Compound & Symmetry & Functional & Remark & Result & experimental value \\
\hline
AlCrO$_3$ & P2$_1$/m, No. 11 & r2SCAN meta-GGA & - & largest atomic moment 2.41 μB; magnetisation 0.00 T; lead of parallel spins over the best other order -11 meV per magnetic atom & - \\
AlGa$_3$Y$_3$ & C2/m, No. 12 & r2SCAN meta-GGA & the magnetic order is undecided & largest atomic moment 0.18 μB; magnetisation 0.09 T; size of the spin polarisation at Fermi level 23 %; lead of parallel spins over the best other order 2 meV per magnetic atom & - \\
NbSeS & P-3m1 & r²SCAN+rVV10 & the magnetic order is undecided & largest atomic moment 0.45 μB; magnetisation 0.15 T; size of the spin polarisation at Fermi level 65 %; lead of parallel spins over the best other order 1 meV per magnetic atom & - \\
GeMn$_2$SiY & I4mm, No. 107 & r2SCAN meta-GGA & - & largest atomic moment 3.36 μB; magnetisation 0.00 T; size of the spin polarisation at Fermi level 0.00 %; lead of parallel spins over the best other order -44 meV per magnetic atom & - \\
C$_3$CrSi$_{28}$ & I$\bar{4}$3m, No. 217 & B3LYP & - & largest atomic moment 3.11 μB; magnetisation 0.00 T & - \\
Au$_4$Mn & I4/m, No. 87 & r2SCAN meta-GGA & - & largest atomic moment 4.29 μB; magnetisation 0.60 T; size of the spin polarisation at Fermi level 6 %; lead of parallel spins over the best other order 55 meV per magnetic atom & ordered moment = 4.15 μB (for Mn), saturation moment per atom = 0.83 μB (macroscopic magnetization) \\
Ca$_{23}$O$_{32}$VZr$_4$ & Cmmm, No. 65 & r²SCAN0 & the magnetic order is undecided & largest atomic moment 2.39 μB; magnetisation 0.04 T & - \\
CoGd$_7$O$_{16}$Sc$_8$ & R$\bar{3}$m, No. 166 & r2SCAN meta-GGA & the magnetic order is undecided & largest atomic moment 6.88 μB; magnetisation 0.22 T; size of the spin polarisation at Fermi level 8 %; lead of parallel spins over the best other order -7 meV per magnetic atom & - \\